DFT results

[PET-MAD-S 1.6 (machine-learned potential)] TaNbN2 (P3m1): bulk modulus K = 238 GPa
[GFN1-xTB (tight binding)] AlAsGa₂P₂ (#44): bulk modulus K = 64 GPa
[SevenNet-0+D3(BJ) (machine-learned potential)] ordered In₀.₅Ga₀.₅Se (#187): bulk modulus K = 32 GPa
[PET-OMat-S (machine-learned potential)] Sn3CGe2 (P3m1): bulk modulus K = 53 GPa
[rigid-ion Morse (force field)] cubic strontium titanium trioxide (#221), at 3 GPa: bulk modulus K = 183 GPa [experiment: SrTiO3 (Pm-3m) at ambient pressure: bulk modulus 172 GPa]
[DFT-PBE] willemite-II trisilicon tetranitride: bulk modulus K = 251 GPa [experiment: Si3N4 (β, P63/m): bulk modulus 225 GPa (ceramic, sintered with 2 wt% Al2O3 and 6 wt% Y2O3, over 99.5% dense)]
[PET-OMat-S+D3(BJ) (machine-learned potential)] lithium hexafluoromanganate(IV) (Li₂MnF₆) (#136): bulk modulus K = 56 GPa
[MACE-MPA-0 (machine-learned potential)] antiperovskite OSnSr₃ (#221): bulk modulus K = 46 GPa
[SevenNet-l3i5 (machine-learned potential)] Ag3Bi (Pm-3m): bulk modulus K = 64 GPa
[PBEsol+D3] Al₃AsP₂ (#156): bulk modulus K = 84 GPa
[MACE-MPA-0 (machine-learned potential)] LaLuO₆Sc₂ (#146): bulk modulus K = 114 GPa
[MACE-MPA-0 (machine-learned potential)] AlCuMo₃Nb₃ (#146): bulk modulus K = 185 GPa